Calculated properties

the aqueous cleavage of the Si-Ge bond of SiH2(OH)-GeH3 (a cluster model of SiGe) by HF2⁻, 3 further explicit waters, etchant at 1 mol/L, associative path; LC-ωPBE-D3(BJ)/SMD//B3LYP-D4 (remark: this method missed its lab check; ωB97M-V's barriers for Ge and SiGe are far above those from measured etch rates); Gibbs free energy of activation ΔG‡ at 25 °C for the greatest climb from the reactants or any previously reached minimum: 68.6 kJ/mol; base-10 logarithm of the per-bond Eyring rate in s⁻¹ at 25 °C and an etchant concentration of 1 mol L⁻¹: 0.8
SiCl₃OCH₃(a) → SiCl₂OCH₃(a) + Cl(a) on the Si-terminated (10-12) face of TaSi₂; harmonic transition-state theory on r2SCAN+rVV10//rev-vdW-DF2 (remark: the same calculation in rev-vdW-DF2 missed its lab check on barriers); log10 of the forward rate constant in s⁻¹ at 200 °C: 5.7; log10 of the forward rate constant in s⁻¹ at 300 °C: 6.9; log10 of the forward rate constant in s⁻¹ at 400 °C: 7.8; lg(k_rev/s⁻¹) at 300 °C, site-normalised, unit coverages: -4.9; log10 of the fraction of gas-phase collisions with the surface that lead to reaction at 300 °C: -5.9
glassy Ga₂O₃, Ga atom (neighbours O at 1.89, 1.89, 1.98 and 2.09 Å; H at 1.60 Å; nearest metal Ga at 2.85 Å; 1.6 Å from the defect) at an O vacancy holding one H (charge -1; as H on metal; the missing O was bonded to 3 Ga; nearest metals Ga at 1.7 Å, Ga at 1.8 Å, Ga at 2.5 Å, Ga at 3.0 Å and Ga at 3.7 Å); LAK on r2SCAN geometries (remark: such values missed their lab check; a learned potential made the glass; metals trap two of the electrons, and in HSE06 such forms are almost never as stable as charge +1); ⁷¹Ga quadrupolar coupling constant C_Q: -16.1 MHz; EFG asymmetry parameter η: 0.71
the reaction TaBr5* + H* → TaBr4* + HBr* on Al-terminated Al3Ta(110); RPBE//rev-vdW-DF2 (remark: this method puts whole depositions too far uphill); surface reaction energy ΔE, each adsorbate in its own cell: 0.09 eV
PtSi (Pnma), P incorporated on the Pt sublattice; RPBE + defect scattering theory (remark: not checked against measurements; the crystal distorts easily, so it may depend on the cell); orientationally averaged specific residual resistivity (dilute limit): 44.7 μΩ cm per at.%
rutile-phase TiO₂, (110) film strained 25% of the way to the lattice of MoO2, space group Imma, the ideal rutile cell's axes a ≤ b, single domain at 0 K and fixed strain; DFT (LDA) (remark: the same calculation in r2SCAN+rVV10 missed its lab check; undoped rutile TiO2 comes out much too soft); directionally averaged static relative permittivity ε_r: 195; static out-of-plane permittivity: 124; static κ along the a axis: 160; b-axis static dielectric constant: 160; static dielectric constant along c: 265
SiOCH model surface of methylated a-SiO₂ (2.8 Si-CH₃/nm², 1.4 OH/nm²), bis(ethylcyclopentadienyl)ruthenium adsorbed on a full inhibitor layer of (dimethylamino)dimethyl(octyl)silane (bound by SiMe2(nOct)(NMe2) + H* → SiC10H23* + C2H7N; 0.7 per nm²), at a gas pressure of 10 Pa, in a 1.45 nm² simulation cell; transition-state theory on HSE06-D3(BJ)//r2SCAN+rVV10 (remark: not checked against measurements; one patch of a glass that a learned potential made; the slab may have a lower form; with estimated vibrations); log10 of the equilibrium fractional coverage by the intact molecule at 250 °C, ignoring reactions: -8.1
fluorine adatom defect on an unsupported buckled honeycomb arsenic monolayer; DFT-HSE06; thermodynamically stable charge state with the Fermi level at mid-gap: 0.00 e; maximum stable defect charge q_max: 1 e; stable charge state, min.: -1 e
gaseous Fe(C4H6)(CO)3⁻, doublet, rearranged, anion of: (butadiene)tricarbonyliron; ωB97X-D3(BJ); minimum Fe-C distance: 1.771 angstrom
CHCCHO adsorbed on Cu(111); detailed balance with unit sticking on RPBE//rev-vdW-DF2 (remark: the same calculation in rev-vdW-DF2 missed its lab check on binding energies); lg(k_des/s⁻¹) at T = 200 °C: 11.3; lg(k_des/s⁻¹) at T = 300 °C: 12.5; lg(k_des/s⁻¹) at T = 400 °C: 13.3
pair of neutral Ca and Bi atoms in vacuum, lowest electronic state found, relative to the separated-atom limit; scalar-relativistic r2SCAN (remark: not checked against measurements; lacks spin-orbit coupling, which matters here); V(r = 1.8 Å): 10.11 eV; V(r = 2 Å): 4.330 eV; V(r = 2.2 Å): 1.457 eV; V(r = 2.4 Å): -0.029 eV; V(r = 2.6 Å): -0.874 eV
the gas-phase reaction WOI → WO + I; ωB97M(2)//PBE0-D3(BJ) (remark: not checked against measurements; spin-orbit coupling is treated only roughly; a ground state's spin is unsure); 298 K enthalpy of reaction: 306.3 kJ/mol
N_i in an m-HfO₂(010) stack with Mo(110) electrodes on both sides, 1.4 Å from the outermost electrode layer at interface 1, areal density 9.4×10¹³ cm⁻²; LAK (remark: one site in one model); Bader electron transfer from the defect to the electrode: -1.30; Bader charge of the N atom: -1.71 e
aqueous conversion of [TeCl5]⁻ (distorted square pyramidal, singlet) to [TeCl5(H2O)]⁻ (octahedral, singlet), H₂O(l) used to balance the equation; r2SCAN-D4/SMD//B3LYP-D4 with no outer waters (remark: not checked against measurements); Gibbs energy change under standard-state conditions at 25 °C: 1.8 kJ/mol
amorphous In-Zn oxide (In:Zn = 1:1), O atom (neighbours Zn at 1.89 Å (which has 3 O), Zn at 1.98 Å (4 O), In at 2.11 Å (6 O); 3.25 Å from the defect) at an O vacancy (charge +1; the missing O was bonded to 1 In and 3 Zn; nearest metals In at 1.7 Å, Zn at 2.2 Å, Zn at 2.4 Å, Zn at 2.9 Å and Zn at 3.3 Å); HSE06 on r2SCAN geometries (remark: a learned potential made the glass; it may ionize in a larger cell; this form is never the stable one in HSE06); s-orbital spin population in the atom's PAW sphere: 0.005 electrons; atomic p spin population (PAW sphere): 0.052 electrons
glassy In₂O₃, H atom (neighbours In at 1.92 Å (which has 6 O), In at 1.93 Å (5 O); nearest O at 2.41 and 2.60 Å) at an O vacancy holding one H (charge -1; as H on metal; the missing O was bonded to 3 In; nearest metals In at 1.8 Å, In at 1.9 Å, In at 2.2 Å, In at 3.5 Å and In at 3.5 Å); LAK on r2SCAN geometries (remark: such values missed their lab check, which had only other elements; a learned potential made the glass; it may ionize in a larger cell; metals trap two of the electrons, and in HSE06 such forms are almost never as stable as charge +1); ²H QCC (C_Q): 0.045 MHz; EFG asymmetry parameter η: 0.43
Au (Fm-3m), migration of a substitutional Ta impurity atom into a neighboring V_Au, migration path of 2.92 Å, initial-to-final site vector (0, 0.5, 0.5) in crystal coordinates; PBEsol + a wind-force scattering model (remark: the same calculation in r2SCAN missed its lab check; may depend on the cell's size); K (= Z*_w·ρ, j ∥ jump direction, negative along the electron flow): -617 μΩ·cm
clean amorphous HfO₂ surface, reaction Hf(tfac)4* + 4 H* (on O) → Hf vacancy holding 4 H + Hf(tfac)4(g) (tfac = trifluoroacetylacetonate) at a top Hf atom (originally bonded to 5 O), surface area of 1.19 nm² per cell; RPBE//r2SCAN+rVV10 (remark: not checked against measurements; a state may be metastable; crowded by its periodic images; one patch of a glass that a learned potential made); etch product desorption energy: -2.34 eV
Si(001)-(2×1):Cl at an in-plane strain of +1.5%, reaction H2(g) + Cl* → H* + HCl(g) (exchange with a surface group; the two bonds swap partners) at a surface Si atom, A = 2.44 nm² per surface cell; r2SCAN+rVV10; d(H-Si) of the new bond, product: 1.49 angstrom
Ru (Fm-3m), Cr on Ru's site at the coherent twin boundary on (111); DFT-r2SCAN; μ(Cr) at the nearest site to the fault plane: 1.90 μ_B; μ(Cr) far from the fault: 2.29 μ_B
splitting of an adsorbed SiC species into atomic C and atomic Si, both adsorbed on Ir(111); RPBE//rev-vdW-DF2; transition-state energy relative to the adsorbed reactant: 0.24 eV
reaction Ir(acac)3* → Ir(acac)2* + acac* on Al/Ir-terminated IrAl(110), acac: acetylacetonate; harmonic transition-state theory on rev-vdW-DF2 (remark: this method missed its lab check on barriers; DFT didn't follow the whole path); log10 of the forward rate constant in s⁻¹ at 200 °C: 4.6; log10 of the forward rate constant in s⁻¹ at 300 °C: 6.2; log10 of the forward rate constant in s⁻¹ at 400 °C: 7.3; lg(k_rev/s⁻¹) at 300 °C, site-normalised, unit coverages: -13.6; log10 of the fraction of gas-phase collisions with the surface that lead to reaction at 300 °C: -4.5
glassy InGaZnO₄, Ga atom (bonded to 4 O; 3.15 Å from the defect) at interstitial H (charge -1; as H on metal; nearest metals Zn at 1.8 Å, In at 2.0 Å, Ga at 2.8 Å, Ga at 3.1 Å and In at 3.2 Å); DFT-r2SCAN (remark: such values missed their lab check; a learned potential made the glass; usually not the lowest form at this charge); ⁷¹Ga quadrupolar coupling constant C_Q: 8.1 MHz; EFG asymmetry parameter η: 0.46
tetragonal P4mm BaTiO₃(001) ferroelectric capacitor with Ag(001) electrodes under short-circuit boundary conditions, 17 cation planes thick, ending in BaO, fcc Ag strained to fit the film, abrupt single-domain model; HSE06 band edges on the r2SCAN+rVV10 line-up (remark: this method missed its lab check; sensitive to the k-mesh); electron Schottky barrier height with polarization pointing away from the interface: 1.64 eV; E_C − E_F at the interface that the polarisation points towards: 0.88 eV; p-type SBH (polarization away from the interface): 1.67 eV; hole Schottky barrier height with polarization pointing toward the interface: 2.43 eV